{"compound": "Sr3Ni2Au6Sn3", "space_group": "C2/m, monoclinic", "method": "PBE", "lattice constant a [Å]": 17.08, "lattice constant b [Å]": 4.530, "lattice constant c [Å]": 9.873, "β of the conventional cell [°]": 124.1}
{"compound": "Zr2Ti2CoPt", "space_group": "C2/m, monoclinic", "system": "(100) biaxial strain, ε = +2%", "method": "PBEsol", "lattice constant a [Å]": 8.619, "lattice constant b [Å]": 5.407, "lattice constant c [Å]": 5.379, "density [g/cm³]": 8.746, "mean distance to the nearest neighbour [Å]": 2.660, "shortest distance from Co to its first shell of neighbours [Å]": 2.544}
{"compound": "Ga4AsSb3", "space_group": "R3m, rhombohedral", "method": "PBEsol", "lattice constant a [Å]": 4.252, "lattice constant c [Å]": 83.06, "density [g/cm³]": 5.508, "mean distance to the nearest neighbour [Å]": 2.571, "shortest distance from Ga to its first shell of neighbours [Å]": 2.451, "longest distance from Ga to its first shell of neighbours [Å]": 2.661}
{"compound": "zincblende ZnS", "space_group": "F-43m, cubic", "system": "(111) biaxial strain, ε = +1%", "method": "PBE", "lattice constant a [Å]": 5.471, "density [g/cm³]": 3.954, "mean distance to the nearest neighbour [Å]": 2.360, "shortest distance from S to its first shell of neighbours [Å]": 2.360, "longest distance from S to its first shell of neighbours [Å]": 2.372, "strain normal to the (111) plane [%]": -0.587, "measured": "unstrained ZnS (sphalerite, F-43m): a = 5.406 Å (synthetic), density 4 g/cm³ (specific gravity)"}